hexagonal La2O3, N-for-O substitution paired with a Si-for-La substitution, charge -1, spin 1/2, on the O site with 4 La at a mean 2.39 Å, about C1 symmetry, nucleus: Si with 3 O at 1.67 to 1.71 Å, 1 N at 1.70 Å and 1 La at 3.16 Å, part of the defect, 3.92 Å from the atom with the most spin by PBEsol on HSE06 geometries (remark: this charge is never the stable one; the cell is far too small for this state) => site spin magnetisation (Voronoi-cell integration) 0.004 electrons
4H-SiC, Cl-for-C substitution paired with a Ti-for-Si substitution, 4H polytype, charge 0, spin 1/2, on the quasi-cubic site of C and the quasi-cubic site of Si, about Cs symmetry, nucleus: Ti with 4 C at 1.96 to 2.39 Å, 1 Cl at 2.41 Å and 1 Si at 2.64 Å, part of the defect and with the most spin by HSE06 hybrid DFT (remark: the ground state is unsure) => site spin magnetisation (Voronoi-cell integration) 0.767 electrons, s-projected spin magnetization within the atom's PAW sphere 0.006 electrons, p-orbital spin population in the atom's PAW sphere 0.004 electrons, d-orbital spin population in the atom's PAW sphere 0.707 electrons
α-quartz SiO2, Ge-for-Si substitution paired with interstitial K, charge 0, spin 1/2, about C1 symmetry, nucleus: Si with 4 O at 1.60 to 1.65 Å, 3.3 Å from the atom with the most spin by DD-PBE0 on HSE06 geometries (remark: this charge is never the stable one) => site spin magnetisation (Voronoi-cell integration) 0.003 electrons
HfZrO4 (space group Pc), Al-for-Hf substitution paired with a W-for-Hf substitution, polar orthorhombic phase, Hf and Zr in alternate (001) planes, charge -2, spin 3/2, about C1 symmetry, nucleus: Zr with 7 O at 2.05 to 2.29 Å, 3.42 Å from the atom with the most spin by PBEsol on HSE06 geometries => site spin magnetisation (Voronoi-cell integration) 0.024 electrons
monoclinic HfO2, Ba-for-Hf substitution paired with a C-for-O substitution, charge +1, spin 1/2, on the O site with 3 Hf at a mean 2.08 Å, about C1 symmetry, nucleus: Hf with 7 O at 2.03 to 2.24 Å and 1 C at 2.46 Å, 2.46 Å from the atom with the most spin by r2SCAN on HSE06 geometries (remark: this charge is never the stable one) => site spin magnetisation (Voronoi-cell integration) 0.043 electrons
diamond cubic Si (space group Fd-3m), Au on a lattice site paired with S on a lattice site, charge 0, spin 1/2, about Cs symmetry, nucleus: Si with 3 Si at 2.32 to 2.36 Å and 1 Au at 2.38 Å, 2.38 Å from the atom with the most spin, mean of 2 alike by PBEsol on HSE06 geometries => site spin magnetisation (Voronoi-cell integration) 0.140 electrons
2H-AlN, Sb-for-N substitution, charge +1, spin 1/2, about C3v symmetry, nucleus: Al with 4 N at 1.85 to 1.95 Å and 1 Al at 2.61 Å, 4.73 Å from the atom with the most spin, mean of 3 alike by DD-PBE0 on HSE06 geometries => site spin magnetisation (Voronoi-cell integration) 0.007 electrons
C (space group Fd-3m), B on C's site next to O on C's site, charge 0, spin 1/2, about Cs symmetry, nucleus: C with 4 C at 1.53 to 1.55 Å, 2.32 Å from the atom with the most spin, mean of 2 alike by r2SCAN on HSE06 geometries => site spin magnetisation (Voronoi-cell integration) 0.040 electrons
bixbyite In2O3 (space group Ia-3), Ga-for-In substitution paired with a Mo-for-In substitution, charge +2, spin 1/2, on the In site with 6 O at a mean 2.19 Å and the In site with 6 O at a mean 2.19 Å, about C1 symmetry, nucleus: Mo with 6 O at 1.82 to 2.21 Å, part of the defect and with the most spin by DD-PBE0 on HSE06 geometries => site spin magnetisation (Voronoi-cell integration) 0.817 electrons
zircon-type HfSiO4, F-for-O substitution paired with a P-for-Si substitution, charge +1, spin 1/2, about Cs symmetry, nucleus: F with 2 Hf at 2.08 to 2.22 Å and 1 O at 2.38 Å, part of the defect, 2.62 Å from the atom with the most spin by r2SCAN on HSE06 geometries (remark: this charge is never the stable one) => site spin magnetisation (Voronoi-cell integration) 0.000 electrons
zinc-blende InP (space group F-43m), C-for-P substitution paired with a C-for-P substitution, charge +1, spin 1/2, about Cs symmetry, nucleus: P with 4 In at 2.54 to 2.61 Å, 4.88 Å from the atom with the most spin, mean of 2 alike by DD-PBE0 on HSE06 geometries (remark: this charge is never the stable one) => site spin magnetisation (Voronoi-cell integration) 0.031 electrons
zinc-blende SiGe, interstitial Mn, an ordered alloy, charge +1, spin 2, about C3v symmetry, nucleus: Si with 4 Ge at 2.39 to 2.40 Å, 4.61 Å from the atom with the most spin, mean of 6 alike by r2SCAN on HSE06 geometries => site spin magnetisation (Voronoi-cell integration) 0.004 electrons